* aqueous cleavage of the Ge-O bond of Ge(OH)3-OSiH3 (a cluster model of SiGe's oxide) by oxalic acid, 3 additional explicit water molecules, 1 M etchant, associative mechanism: ωB97M-V/C-PCM//B3LYP-D4 (remark: this method missed its lab check) ΔG(separated reactants → reactant complex) at 25 °C 37.2 kJ/mol, free energy of the Ge–O bond-forming transition state TS1 relative to the isolated reactants at 25 °C 53.1 kJ/mol, Gibbs free energy at 25 °C of adduct intermediate Int1 referenced to the infinitely separated reactants 45.0 kJ/mol, ΔG of TS2 vs. separated reactants (H transfer, 25 °C) 39.9 kJ/mol, free energy of intermediate 2 (an adduct) with respect to the isolated reactants at 25 °C 11.7 kJ/mol, TS3 free energy relative to infinitely separated reactants (Ge–O bond-forming step with 3 H transfers, T = 25 °C) 61.0 kJ/mol
* oxidation of the Ge–Si bond in GeH(SiH3)2-SiH3 (a cluster model of SiGe) by aqueous H2O2 in the presence of HCl, 3 additional explicit water molecules, 1 M preassociated etchant, single-step oxidation: PBE0-D3(BJ)/SMD//B3LYP-D4 (remark: this method missed its lab check) ΔG(separated reactants → reactant complex) at 25 °C 30.9 kJ/mol, Gibbs energy of the transition state relative to the separated reactants (Ge-O forms, Si-O forms, Ge-Si breaks, O-O breaks and 2 H transfers, 25 °C) 124.9 kJ/mol, relative Gibbs energy of the post-reaction complex (25 °C, separated reactants as zero) -391.9 kJ/mol
* reaction of H3O⁺(aq) with the SiO2 model cluster Si(OH)3-OSi(OH)2F that hydrolyzes the Si–O bond, 3 additional explicit water molecules, 1 M etchant, associative mechanism: ωB97M-V/C-PCM//B3LYP-D4 (remark: this method missed its lab check; probably too high, as the hydronium must stay beside the bond) ΔG(separated reactants → reactant complex) at 25 °C 38.3 kJ/mol, activation free energy ΔG‡ from the isolated reactants to TS1 at 25 °C (H transfer with formation of the Si-O bond) 61.2 kJ/mol, Gibbs free energy at 25 °C of adduct intermediate Int1 referenced to the infinitely separated reactants 59.4 kJ/mol, G_rel of the 2nd TS (2 H transfers, T = 25 °C, zero at isolated reactants) 86.3 kJ/mol, free energy of intermediate 2 (an adduct) with respect to the isolated reactants at 25 °C 83.8 kJ/mol, relative Gibbs energy of the post-reaction complex (25 °C, separated reactants as zero) 55.2 kJ/mol
* Si-H bond of SiH2(SiH3)-H, a model cluster for silicon, oxidized by aqueous H2O2 in the presence of F⁻, 1 mol dm⁻³ preassociated etchant, 3 further water molecules treated explicitly, oxidation in more than one elementary step: ωB97M-V/C-PCM//B3LYP-D4 (remark: this method missed its lab check) ΔG(separated reactants → reactant complex) at 25 °C 29.6 kJ/mol, free energy of the Si–F bond-forming transition state TS1 relative to the isolated reactants at 25 °C 60.8 kJ/mol, ΔGIM relative to the sum of the isolated reactants (adduct intermediate, T = 25 °C) 52.6 kJ/mol, Gibbs free energy change from the separate reactants to transition state 2 (O–H bond formation, Si–H and O–O bond rupture, H transfer) at 25 °C 126.0 kJ/mol, relative Gibbs energy of the post-reaction complex (25 °C, separated reactants as zero) -390.4 kJ/mol
* reaction in water of the HF2⁻ anion with the silicon nitride model compound Si(OH)3-NHSiH3 to break the Si–N bond, 2 additional explicit water molecules, 1 M etchant, associative mechanism: DLPNO-CCSD(T)/CBS//B3LYP-D4 plus ωB97M-V/SMD solvation (remark: this method missed its lab check) ΔG(separated reactants → reactant complex) at 25 °C 7.3 kJ/mol, free energy of the Si–F bond-forming transition state TS1 relative to the isolated reactants at 25 °C 44.3 kJ/mol, Gibbs free energy at 25 °C of adduct intermediate Int1 referenced to the infinitely separated reactants 24.2 kJ/mol, G_rel of the 2nd TS (2 H transfers, T = 25 °C, zero at isolated reactants) 60.8 kJ/mol, free energy of intermediate 2 (an adduct) with respect to the isolated reactants at 25 °C 7.1 kJ/mol, Gibbs free energy of TS3 (Si-N bond cleavage) relative to the separated reactants at 25 °C 14.0 kJ/mol
* oxidation of the Si–H bond in SiH2(OH)-H by peracetic acid in aqueous solution, stepwise oxidative pathway, 1 M etchant, 3 added explicit waters: ωB97M-V/C-PCM//B3LYP-D4 (remark: this method missed its lab check) ΔG(separated reactants → reactant complex) at 25 °C 20.3 kJ/mol, Gibbs free energy of the first transition state (Si-O bond formation and 2 H transfers) relative to the separated reactants at 25 °C 77.0 kJ/mol, Gibbs free energy at 25 °C of adduct intermediate Int1 referenced to the infinitely separated reactants 76.3 kJ/mol, free energy of intermediate 2 (an adduct) with respect to the isolated reactants at 25 °C 31.8 kJ/mol, Gibbs energy of the third transition state relative to the separated reactants (H-O forms, Si-H breaks, O-O breaks and 3 H transfers, 25 °C) 104.7 kJ/mol, relative Gibbs energy of the post-reaction complex (25 °C, separated reactants as zero) -426.5 kJ/mol
* Si-H oxidation in Si(OSiH3)2(SiH3)-H by H2O2 with HF in water (Si native oxide cluster model), 1 mol dm⁻³ preassociated etchant, 3 further water molecules treated explicitly, oxidation in more than one elementary step: PBE0-D3(BJ)/SMD//B3LYP-D4 (remark: this method missed its lab check) ΔG(separated reactants → reactant complex) at 25 °C 30.5 kJ/mol, ΔGIM relative to the sum of the isolated reactants (adduct intermediate, T = 25 °C) 69.8 kJ/mol, Gibbs free energy change from the separate reactants to transition state 2 (O–H bond formation, Si–H and O–O bond rupture, H transfer) at 25 °C 111.7 kJ/mol, relative Gibbs energy of the post-reaction complex (25 °C, separated reactants as zero) -434.8 kJ/mol
* the aqueous oxidation of the Si-Si bond of Si(SiH3)F2-SiH3 (a cluster model of silicon) by H2O2, 4 further explicit waters, etchant at 1 mol/L, multistep oxidation: ωB97M-V/SMD//B3LYP-D4 (remark: this method missed its lab check) ΔG(separated reactants → reactant complex) at 25 °C 23.7 kJ/mol, activation free energy ΔG‡ from the isolated reactants to TS1 at 25 °C (H transfer with formation of the Si-O bond) 34.8 kJ/mol, ΔGIM relative to the sum of the isolated reactants (adduct intermediate, T = 25 °C) 32.7 kJ/mol, second transition-state free energy at 25 °C for silicon–oxygen bond formation with hydrogen transfer and cleavage of the Si–Si and O–O bonds, referenced to infinitely separated reactants 58.9 kJ/mol, relative Gibbs energy of the post-reaction complex (25 °C, separated reactants as zero) -523.4 kJ/mol
* the aqueous cleavage of the Si-O bond of Si(OH)3-OSi(NH2)3 (a cluster model of silicon oxynitride) by OH⁻, 3 further explicit waters, etchant at 1 mol/L, associative path: LC-ωPBE-D3(BJ)/SMD//B3LYP-D4 (remark: this method missed its lab check) ΔG(separated reactants → reactant complex) at 25 °C -5.5 kJ/mol, free energy of the Si–O bond-forming transition state TS1 relative to the isolated reactants at 25 °C 53.6 kJ/mol, ΔGIM relative to the sum of the isolated reactants (adduct intermediate, T = 25 °C) 16.8 kJ/mol, free energy of the second transition state (Si–O bond breaking) relative to the isolated reactants at 25 °C 37.1 kJ/mol, relative Gibbs energy of the post-reaction complex (25 °C, separated reactants as zero) -1.2 kJ/mol
* Ge–O bond cleavage of the Ge(GeH3)3–OGeH3 cluster (native GeOx model) by H3PO4 in water, 3 additional explicit water molecules, 1 M etchant, associative mechanism: ωB97M-V/SMD//B3LYP-D4 (remark: this method missed its lab check) ΔG(separated reactants → reactant complex) at 25 °C 7.5 kJ/mol, free energy of the Ge–O bond-forming transition state TS1 relative to the isolated reactants at 25 °C 52.1 kJ/mol, ΔGIM relative to the sum of the isolated reactants (adduct intermediate, T = 25 °C) 19.4 kJ/mol, relative Gibbs energy of the post-reaction complex (25 °C, separated reactants as zero) -3.1 kJ/mol
* reaction in water of the HF2⁻ anion with the silicon nitride model compound Si(OH)3-NH2 to break the Si–N bond, microsolvated with 1 extra H2O, 1 mol·L⁻¹ etchant, associative (via adduct): ωB97M-V/SMD//B3LYP-D4 (remark: this method missed its lab check; with so few waters the separated reactants lie too high, so the etchant seems too reactive) ΔG(separated reactants → reactant complex) at 25 °C 7.3 kJ/mol, activation free energy ΔG‡ from the isolated reactants to TS1 at 25 °C (H transfer with formation of the Si-F bond) 47.1 kJ/mol, Gibbs free energy at 25 °C of adduct intermediate Int1 referenced to the infinitely separated reactants 24.2 kJ/mol, G_rel of the 2nd TS (2 H transfers, T = 25 °C, zero at isolated reactants) 43.0 kJ/mol, free energy of intermediate 2 (an adduct) with respect to the isolated reactants at 25 °C -19.2 kJ/mol, Gibbs free energy of TS3 (Si-N bond cleavage) relative to the separated reactants at 25 °C -7.7 kJ/mol
* the aqueous cleavage of the Ta-N bond of TaO(OH)2-NHTaO(OH)2 (a cluster model of the oxidised surface of a nitride of Ta) by water, 3 further explicit waters, in pure water, hydrolysis: ωB97M-V/C-PCM//B3LYP-D4 (remark: this method missed its lab check; includes the metal's uptake of water; the metal may hold too few waters; forms with a further bridge, which can be much lower, were left out) ΔG(separated reactants → reactant complex) at 25 °C -157.1 kJ/mol, Gibbs energy of activation Δ‡G from separated reactants (tantalum–nitrogen bond cleavage, T = 25 °C) -101.0 kJ/mol, relative Gibbs energy of the post-reaction complex (25 °C, separated reactants as zero) -198.9 kJ/mol
* the aqueous oxidation of the Si-H bond of Si(OH)3-H by H2O2 with HF, 3 further explicit waters, etchant at 1 mol/L, its parts already together, multistep oxidation: LC-ωPBE-D3(BJ)/SMD//B3LYP-D4 (remark: this method missed its lab check) ΔG(separated reactants → reactant complex) at 25 °C 19.7 kJ/mol, activation free energy ΔG‡ from the isolated reactants to TS1 at 25 °C (H transfer with formation of the Si-O bond) 65.4 kJ/mol, ΔGIM relative to the sum of the isolated reactants (adduct intermediate, T = 25 °C) 64.7 kJ/mol, Gibbs free energy change from the separate reactants to transition state 2 (O–H bond formation, Si–H and O–O bond rupture, H transfer) at 25 °C 133.8 kJ/mol, relative Gibbs energy of the post-reaction complex (25 °C, separated reactants as zero) -459.7 kJ/mol
* aqueous cleavage of the Si-C bond of Si(OH)2-CH2 in the ring Si(OH)2CH2(SiH2CH2) (a cluster model of SiC or SiCO) by F⁻, 3 additional explicit water molecules, 1 M etchant, associative mechanism: PBE0-D3(BJ)/SMD//B3LYP-D4 (remark: this method missed its lab check) ΔG(separated reactants → reactant complex) at 25 °C 14.2 kJ/mol, free energy of the Si–F bond-forming transition state TS1 relative to the isolated reactants at 25 °C 54.8 kJ/mol, ΔGIM relative to the sum of the isolated reactants (adduct intermediate, T = 25 °C) 47.7 kJ/mol, ΔG of TS2 vs. separated reactants (Si–C cleavage + H transfer, 25 °C) 73.6 kJ/mol, relative Gibbs energy of the post-reaction complex (25 °C, separated reactants as zero) -125.9 kJ/mol
* the aqueous oxidation of the Si-C bond of Si(OH)2F-CH3 (a cluster model of a low-k organosilicate) by peracetic acid, 3 further explicit waters, etchant at 1 mol/L, multistep oxidation: ωB97M-V/C-PCM//B3LYP-D4 (remark: this method missed its lab check) ΔG(separated reactants → reactant complex) at 25 °C 18.7 kJ/mol, ΔGIM relative to the sum of the isolated reactants (adduct intermediate, T = 25 °C) 65.8 kJ/mol, relative Gibbs energy of the post-reaction complex (25 °C, separated reactants as zero) -312.9 kJ/mol
* cleavage by aqueous H3PO4 of the Ge–N bond in a GeF3-NHGe(OH)3 cluster modeling the oxidized surface of germanium nitride, 3 additional explicit water molecules, 1 M etchant, associative mechanism: LC-ωPBE-D3(BJ)/SMD//B3LYP-D4 (remark: this method missed its lab check) ΔG(separated reactants → reactant complex) at 25 °C 22.0 kJ/mol, Gibbs free energy at 25 °C of adduct intermediate Int1 referenced to the infinitely separated reactants -33.0 kJ/mol, ΔG of TS2 vs. separated reactants (H transfer, 25 °C) -8.0 kJ/mol, free energy of intermediate 2 (an adduct) with respect to the isolated reactants at 25 °C -15.0 kJ/mol, G(INT3, adduct) − G(separated reactants) at 25 °C -69.3 kJ/mol, free energy of the H-transfer transition state TS4 relative to the isolated reactants at 25 °C -69.0 kJ/mol
* the aqueous oxidation of the Si-H bond of SiH2(CH3)-H (a cluster model of hydrogen-rich SiC or SiCO) by H2O2, 3 further explicit waters, etchant at 1 mol/L, one-step oxidation: PBE0-D3(BJ)/SMD//B3LYP-D4 (remark: this method missed its lab check) ΔG(separated reactants → reactant complex) at 25 °C 26.5 kJ/mol, ΔG(separated reactants → TS, 25 °C) for concerted formation of Si–O and H–O and cleavage of Si–H and O–O 132.9 kJ/mol, relative Gibbs energy of the post-reaction complex (25 °C, separated reactants as zero) -403.3 kJ/mol
* Al–As oxidation by Br2(aq) in AlAs modeled as the Al(OH)2(H2O)-AsH2 cluster, stepwise oxidative pathway, 1 M etchant, 3 added explicit waters: r²SCAN-D4/SMD//B3LYP-D4 (remark: this method missed its lab check; includes the metal's uptake of water; the metal may hold too few waters) ΔG(separated reactants → reactant complex) at 25 °C -3.0 kJ/mol, Gibbs energy of I1 relative to the free reactants, with the bond whole and no new non-water group on the metal once the oxidant has split, at 25 °C -208.2 kJ/mol, ΔG of INT2 relative to the separated reactants (bond intact, oxidant cleaved, no new non-water ligand on the metal, 25 °C) -213.6 kJ/mol, Gibbs free energy of TS3 (Al-As bond cleavage) relative to the separated reactants at 25 °C -212.1 kJ/mol, relative Gibbs energy of the post-reaction complex (25 °C, separated reactants as zero) -289.1 kJ/mol
* the aqueous cleavage of the Si-O bond of SiF3-OAl(OH)3⁻ (a cluster model of a silicate of Al) by acid hydrolysis with H3O⁺, 3 further explicit waters, etchant at 1 mol/L, associative path: r²SCAN-D4/SMD//B3LYP-D4 (remark: this method missed its lab check; includes the metal's uptake of water; the metal may hold too few waters; forms with a further bridge, which can be much lower, were left out) ΔG(separated reactants → reactant complex) at 25 °C -23.3 kJ/mol, activation free energy ΔG‡ from the isolated reactants to TS1 at 25 °C (H transfer with formation of the Si-O bond) 9.2 kJ/mol, Gibbs free energy at 25 °C of adduct intermediate Int1 referenced to the infinitely separated reactants -12.6 kJ/mol, ΔG of TS2 vs. separated reactants (H transfer, 25 °C) 5.1 kJ/mol, free energy of intermediate 2 (an adduct) with respect to the isolated reactants at 25 °C -5.0 kJ/mol, Gibbs free energy of TS3 (Si-O bond cleavage) relative to the separated reactants at 25 °C 19.3 kJ/mol
* cleavage of the Si–O bond by NH3 in water for the Si(OSiH3)3-OH cluster model of SiO2, 3 additional explicit water molecules, 1 M etchant, associative mechanism: r²SCAN-D4/SMD//B3LYP-D4 (remark: this method missed its lab check) ΔG(separated reactants → reactant complex) at 25 °C 12.8 kJ/mol, G_rel of the 2nd TS (2 H transfers, T = 25 °C, zero at isolated reactants) 116.1 kJ/mol, free energy of intermediate 2 (an adduct) with respect to the isolated reactants at 25 °C 120.4 kJ/mol, Gibbs free energy change at 25 °C from the isolated reactants to the third transition state (transfer of hydrogen) 121.1 kJ/mol
* cleavage of the Si-O bond of Si(OH)2-O by H3PO4 with H3O⁺ in aqueous solution, ring Si(OH)2O(SiH2O) (cluster model of strained SiO2), associative mechanism, 3 additional explicit waters, preformed etchant complex at 1 mol/L: ωB97M-V/SMD//B3LYP-D4 (remark: this method missed its lab check) ΔG(separated reactants → reactant complex) at 25 °C 27.5 kJ/mol, free energy of the Si–O bond-forming transition state TS1 relative to the isolated reactants at 25 °C 33.1 kJ/mol, ΔGIM relative to the sum of the isolated reactants (adduct intermediate, T = 25 °C) 9.3 kJ/mol, free-energy change from the separated reactants to the second transition state (Si–O bond scission accompanied by hydrogen transfer) at 25 °C 11.1 kJ/mol, relative Gibbs energy of the post-reaction complex (25 °C, separated reactants as zero) -68.5 kJ/mol
* aqueous cleavage of the Si-Si bond of SiF3-SiH2BH3⁻ (a cluster model of boron-doped silicon) by HF, 3 further explicit waters, etchant at 1 mol/L: r²SCAN-D4/SMD//B3LYP-D4 (remark: this method missed its lab check) ΔG(separated reactants → reactant complex) at 25 °C 24.3 kJ/mol, relative Gibbs energy of the post-reaction complex (25 °C, separated reactants as zero) -95.3 kJ/mol
* the aqueous cleavage of the Sc-N bond of ScF2(H2O)-NHSc(OH)2(H2O) (a cluster model of ScN) by HCl, 3 further explicit waters, etchant at 1 mol/L, its parts already together, a path on which the metal first binds the new group: LC-ωPBE-D3(BJ)/SMD//B3LYP-D4 (remark: this method missed its lab check; includes the metal's uptake of water; the metal may hold too few waters; forms with a further bridge, which can be much lower, were left out) ΔG(separated reactants → reactant complex) at 25 °C -120.4 kJ/mol, free energy of the Sc–Cl bond-forming transition state TS1 relative to the isolated reactants at 25 °C -100.9 kJ/mol, G_rel of the intermediate after coordination of a new non-water ligand to the metal and before bond cleavage (25 °C, reference: separated reactants) -128.2 kJ/mol, free-energy change from the separated reactants to the second transition state (Sc–N bond scission accompanied by hydrogen transfer) at 25 °C -72.4 kJ/mol, relative Gibbs energy of the post-reaction complex (25 °C, separated reactants as zero) -182.7 kJ/mol
* water attack on cluster-modeled InN (In(OH)2(H2O)-NHIn(OH)2(H2O)) with In-N bond rupture in aqueous solution, hydrolysis pathway, in pure water, 3 extra water molecules treated explicitly: r²SCAN-D4/SMD//B3LYP-D4 (remark: this method missed its lab check; includes the metal's uptake of water; the metal may hold too few waters; forms with a further bridge, which can be much lower, were left out) ΔG(separated reactants → reactant complex) at 25 °C -46.1 kJ/mol, G_rel(TS) referenced to separated reactants, In-N bond cleavage plus H transfer, 25 °C 4.8 kJ/mol, relative Gibbs energy of the post-reaction complex (25 °C, separated reactants as zero) -53.8 kJ/mol